{"formula": "MgNaSb", "sg": "F-43m, #216", "xc": "r2SCAN meta-GGA", "net spin moment [Bohr magnetons per atom]": 0.0}
{"formula": "LaThBeSi3", "sg": "Fmmm", "xc": "r2SCAN+rVV10", "net spin moment [Bohr magnetons per atom]": 0.0}
{"formula": "In3TlAu3La", "sg": "Pmm2, #25", "xc": "r2SCAN meta-GGA", "net spin moment [Bohr magnetons per atom]": 0.0}
{"formula": "MoCrMgO4", "sg": "P4122, #91", "xc": "r2SCAN+U", "remark": "the magnetic order is undecided", "net spin moment [Bohr magnetons per atom]": 0.2}